Calculated properties

Crystal & Space group & Theory & Theoretical band gap [eV] \\
\hline
NaSr2ReH6 (sodium strontium rhenium hydride) & Fm-3m & r2SCAN & 1.99 \\
LaSBr & P21/c & DD-r²SCANH with spin-orbit coupling & 4.34 \\
F1 Lu1 S1 & P4/nmm & DD-r²SCANH with spin-orbit coupling & 2.81 \\
MgHf2O5 (magnesium hafnium oxide) & Imm2 & HSE06 & 5.40 \\
La2CuAuSe4 (lanthanum copper gold selenide) & P2/c & HSE06 & 1.79 \\
K-Pt compound K2Pt & P6_3/mmc & HSE06 & 1.74 \\
As1 Cl1 Cu1 & R-3m & HSE06 & 0.81 \\
Tl3GaF6 (thallium gallium fluoride) & C2/m & r²SCAN+rVV10 & 3.99 \\